| Compound | System | Theory | Remark | Result |
|---|---|---|---|---|
| amorphous In2O3 | In atom (bonded to 5 O; to 6 O without the defect; 2.25 Å from the defect) at an O vacancy (charge 0; the missing O was bonded to 4 In; nearest metals In at 1.7 Å, In at 2.2 Å, In at 2.3 Å, In at 2.6 Å and In at 3.8 Å) | r2SCAN | such values missed their lab check, which had only other elements; a learned potential made the glass; it may ionize in a larger cell; includes a lasting rearrangement of the glass | quadrupole coupling C_Q of ¹¹⁵In -255 MHz; field-gradient asymmetry η 0.46 |
| amorphous phase of In-Ga-Zn-O with 3:2:1 cation stoichiometry | In atom (bonded to 5 O; 3.80 Å from the defect) at an O vacancy holding one H (charge +1; as H on metal; the missing O was bonded to 1 In, 1 Ga and 2 Zn; nearest metals Ga at 1.9 Å, Zn at 2.3 Å, In at 2.5 Å, Zn at 2.6 Å and Ga at 3.2 Å) | LAK on r2SCAN geometries | such values missed their lab check, which had only other elements; a learned potential made the glass; includes a lasting rearrangement of the glass | quadrupole coupling C_Q of ¹¹⁵In 166 MHz |
| amorphous In-Zn-O with In:Zn = 5:1 | In atom (bonded to 5 O; 3.37 Å from the defect) at interstitial H (charge +1; as a hydroxyl; nearest metals In at 2.6 Å, In at 2.6 Å, In at 2.6 Å, In at 2.8 Å and In at 3.4 Å) | r2SCAN | such values missed their lab check, which had only other elements; a learned potential made the glass; the sign means little, as η is near 1 | quadrupole coupling C_Q of ¹¹⁵In -191 MHz; field-gradient asymmetry η 0.97 |
| amorphous In-Ga-O with In:Ga = 3:1 | In atom (bonded to 6 O; 2.60 Å from the defect) at interstitial H (charge +1; as a hydroxyl; nearest metals In at 2.4 Å, In at 2.6 Å, In at 2.6 Å, In at 2.8 Å and In at 2.9 Å) | HSE06 on r2SCAN geometries | such values missed their lab check, which had only other elements; a learned potential made the glass | quadrupole coupling C_Q of ¹¹⁵In -122 MHz |
| amorphous In-Ga-O with In:Ga = 1:1 | In atom (bonded to 6 O at 2.09 to 2.51 Å), defect-free, quenched sample 8 | r2SCAN with semicore states | such values missed their lab check, which had only other elements; a learned potential made the glass; the sign means little, as η is near 1 | quadrupole coupling C_Q of ¹¹⁵In -205 MHz |
| amorphous In-Ga-Zn oxide (In:Ga:Zn = 2:1:1) | In atom (bonded to 6 O; 2.96 Å from the defect) at an O vacancy holding one H (charge -1; as H on metal; the missing O was bonded to 1 In, 1 Ga and 1 Zn; nearest metals Zn at 1.5 Å, Ga at 1.8 Å, In at 2.0 Å, Ga at 2.7 Å and Zn at 3.5 Å) | HSE06 on r2SCAN geometries | such values missed their lab check, which had only other elements; a learned potential made the glass; the structure isn't a minimum in HSE06; it may ionize in a larger cell; metals trap two of the electrons, and in HSE06 such forms are almost never as stable as charge +1 | quadrupole coupling C_Q of ¹¹⁵In 141 MHz |
| amorphous In-Ga-Zn oxide (In:Ga:Zn = 3:1:1) | In atom (bonded to 6 O; 2.68 Å from the defect) at interstitial H (charge -1; as H on metal; nearest metals In at 1.8 Å, In at 2.3 Å, In at 2.7 Å, In at 3.0 Å and Ga at 3.2 Å) | LAK on r2SCAN geometries | such values missed their lab check, which had only other elements; a learned potential made the glass; usually not the lowest form at this charge | quadrupole coupling C_Q of ¹¹⁵In 177 MHz |
| amorphous phase of In-Ga-Zn-O with 1:2:1 cation stoichiometry | In atom (bonded to 5 O; 3.81 Å from the defect) at interstitial H (charge -1; as a hydroxyl; nearest metals Ga at 2.3 Å, Ga at 2.3 Å, Zn at 2.8 Å, Zn at 3.0 Å and In at 3.0 Å) | LAK on r2SCAN geometries | such values missed their lab check, which had only other elements; a learned potential made the glass; metals trap two of the electrons, and in HSE06 such forms are almost never as stable as charge +1; includes a lasting rearrangement of the glass; the sign means little, as η is near 1 | quadrupole coupling C_Q of ¹¹⁵In -240 MHz |